Calculated properties

hexagonal antiperovskite Ba$_3$NSb(10$\bar{1}$0) surface, Sb termination above Ba; r2SCAN+rVV10; E$_{surf}$ 0.6 J/m2
Fe2(SeO3)3 in P63/m, (11-22) surface, ending in O (out of SeO) over 2 O (out of 3 O), SeO, 2 Fe (out of Fe2SeO), SeO (out of Fe2SeO), O (out of 3 O), Se (out of SeO) and O; r2SCAN+U; E$_{surf}$ 0.3 J/m2
CaCo$_2$Ga$_3$(100) surface in Cmcm, half a layer of CaGa termination above Ga; DFT (r2SCAN); E$_{surf}$ 1.2 J/m2
ordered W$_{0.75}$Mo$_{0.25}$(100) surface in Fm$\bar{3}$m, half a layer of WMo termination above 2 W; DFT (r2SCAN); E$_{surf}$ 4.0 J/m2
MnO$_6$Se$_2$Sr(001) surface in P2$_1$/c, MnSeO termination above half a layer of O, half a layer of O and O; r2SCAN+U; E$_{surf}$ 0.4 J/m2
O$_9$Sc$_2$V$_4$(010) surface in P2/c, 3 O termination above 4 O; r2SCAN+U; E$_{surf}$ 1.5 J/m2
Br$_3$CdRb(011) surface in Pnma, Br termination above Cd; r2SCAN+rVV10; E$_{surf}$ 0.3 J/m2
CsCl-type CaPd(110) surface, CaPd termination above CaPd; DFT (r2SCAN); E$_{surf}$ 0.8 J/m2
delafossite AgScO2 in R-3m, (01-12) surface, ending in O over AgSc; DFT (r2SCAN); E$_{surf}$ 0.8 J/m2
fluorite-type GdH$_2$(100) surface, half a layer of Gd termination above 2 H; DFT (r2SCAN); E$_{surf}$ 1.8 J/m2
Pd$_3$Rb$_2$Se$_4$(001) surface in Fddd, Rb termination above 2 Se; r2SCAN+rVV10; E$_{surf}$ 0.2 J/m2
BCo$_2$Nb(011) surface in P2$_1$/c, Co termination above B; DFT (r2SCAN); E$_{surf}$ 2.8 J/m2
ordered Ga$_{0.75}$Al$_{0.25}$(021) surface in Cmmm, Ga$_3$Al termination above Ga$_3$Al; DFT (r2SCAN); E$_{surf}$ 0.5 J/m2
MnO$_6$Sr$_2$Te(001) surface in I4/m, half a layer of Sr termination above O; r2SCAN+U; E$_{surf}$ 1.3 J/m2
BO$_3$Ti(10$\bar{1}$) surface in C2/c, O termination above TiBO; r2SCAN+U; E$_{surf}$ 1.0 J/m2
Sr2CuMnO3S in P4/nmm, (100) surface, ending in Sr2CuMnO3S over Sr2CuMnO3S; DFT (r2SCAN); E$_{surf}$ 0.9 J/m2
BiNiSe(201) surface in P2$_1$3, Ni termination above BiSe$_2$; DFT (r2SCAN); E$_{surf}$ 0.5 J/m2
CaCu$_2$F$_8$Ga(010) surface in C2/m, 2 F termination above CaCu$_2$GaF$_4$; DFT (r2SCAN); E$_{surf}$ 0.2 J/m2
BaO$_6$Ta$_2$(001) surface in Pmma, half a layer of O termination above O; DFT (r2SCAN); E$_{surf}$ 0.9 J/m2
double perovskite Ca$_2$CoO$_6$W(010) surface, O termination above O; r2SCAN+U; E$_{surf}$ 1.1 J/m2
Ni$_5$Pt(010) surface in C2/m, 2 Ni termination above NiPt; DFT (r2SCAN); E$_{surf}$ 2.3 J/m2
AsBiO$_4$(001) surface in P2$_1$/c, O termination above 2 O; DFT (r2SCAN); E$_{surf}$ 0.5 J/m2
Cr$_5$Si$_3$(110) surface in I4/mcm, half a layer of Si termination above 2 Cr; DFT (r2SCAN); E$_{surf}$ 1.8 J/m2
YRu2P2 in I4/mmm, (103) surface, ending in Ru over P; DFT (r2SCAN); E$_{surf}$ 1.5 J/m2
wolframite-type MoNiO$_4$(010) surface, 2 O termination above Ni; r2SCAN+U; E$_{surf}$ 0.7 J/m2
Sc$_3$Zn$_5$(101) surface in I4/mmm, half a layer of Zn termination above Zn and Sc; DFT (r2SCAN); E$_{surf}$ 1.5 J/m2
CeCuPb(10$\bar{1}$0) surface in P6$_3$/mmc, half a layer of Ce termination above CuPb; DFT (r2SCAN); E$_{surf}$ 1.2 J/m2
AsF$_4$KO(100) surface in P2$_1$/c, K termination above F; DFT (r2SCAN); E$_{surf}$ 0.2 J/m2
YScS3 in Pnma, (001) surface, ending in 2 S over S; DFT (r2SCAN); E$_{surf}$ 0.9 J/m2
PbFCl-type FNdSe(101) surface, Nd termination above F; DFT (r2SCAN); E$_{surf}$ 1.0 J/m2
BeCu$_2$Se$_4$Si(101) surface in I$\bar{4}$2m, half a layer of Be termination above Se; DFT (r2SCAN); E$_{surf}$ 0.5 J/m2
ErP(110) surface in Fm$\bar{3}$m, ErP termination above ErP; DFT (r2SCAN); E$_{surf}$ 1.7 J/m2